An O atom (bonded to 4 In; 3.42 Å from the defect) at an O vacancy holding two H (charge +2; as one H on metal and a hydroxyl; the missing O was bonded to 2 In and 2 Zn; nearest metals In at 1.9 Å, In at 2.1 Å, Zn at 2.4 Å, Zn at 3.1 Å and Ga at 3.6 Å) in underdense amorphous InGaZnO₄ of density 5.53 g/cm³ was studied in LAK on r2SCAN geometries (remark: such values missed their lab check; a learned potential made the glass), where its quadrupole coupling C_Q of ¹⁷O equals 1.68 MHz.